Calculated properties

crystal; case; method; remark; Zn 2p3/2 BE shift from the substrate signal [eV]
hydroxylated wz-ZnO(0001) (5.6 μ-OH nm⁻²); "surface Zn atom (bonded to 4 O; 1.3 Å below the adsorbate-free surface's top heavy atom; one of 3 alike) beside reacted ZnEt2 (split into C2H5Zn (on O) and C2H5 (on Zn)), coverage 0.92 per nm²"; PBEsol ΔSCF on r²SCAN+rVV10 geometries; "its lab check passed, but had no case like this; the slab has an unscreened polarization field; the slab's own field lowers the top's lines by roughly 0.2 eV against the substrate's; other products may be lower"; 0.53